Task: estimate the HSE06 hybrid DFT result for Ag₂HgSnS₂Te₂ [Fmm2].
Answer: theoretical widest gap in the density of states around E_F 0.304 eV and theoretical gap between the highest occupied and lowest unoccupied levels 0.304 eV